ZrMoTeO8 [No. 156], two-dimensional crystal, 2 layers by PBE+D3(BJ) → mean distance to the nearest neighbour 1.809 Å, height between the outermost atoms 13.54 Å, mean spacing of the layers 6.321 Å
hexagonal tungsten disilicide(0001) slab, 4.4 Å film by GGA-PBE → mean distance to the nearest neighbour 2.542 Å, distance between the film's outermost nuclei 2.388 Å, shortest distance between two atoms 2.542 Å
BaSrCuO3(100) slab [No. 59], 3.7 Å film by GGA-PBE → mean distance to the nearest neighbour 2.119 Å, distance between the film's outermost nuclei 2.821 Å, shortest distance between two atoms 1.937 Å
CuScSe2(110) slab [No. 122], 6.0 Å film by GGA-PBEsol → mean distance to the nearest neighbour 2.377 Å, distance between the film's outermost nuclei 4.187 Å, shortest distance between two atoms 2.278 Å
lautite (CuAsS) [No. 62], (001) face, 5.4 Å film by GGA-PBEsol → mean distance to the nearest neighbour 2.154 Å, distance between the film's outermost nuclei 4.083 Å, shortest distance between two atoms 2.106 Å
Ga2AlAs2Sb(100) slab [No. 119], 8.4 Å film by GGA-PBE → mean distance to the nearest neighbour 2.512 Å, distance between the film's outermost nuclei 6.883 Å, shortest distance between two atoms 2.453 Å
Ti2N2O(110) slab [No. 36], 10.4 Å film by GGA-PBE (remark: doubtful: the cells may differ in a second way, such as a distortion that only some of them made, so their differences needn't come from the stated change) → mean distance to the nearest neighbour 1.854 Å, distance between the film's outermost nuclei 7.794 Å, shortest distance between two atoms 1.796 Å
ThGaSi(100) slab [No. 119], 8.3 Å film by r²SCAN → mean distance to the nearest neighbour 2.643 Å, distance between the film's outermost nuclei 6.920 Å, shortest distance between two atoms 2.355 Å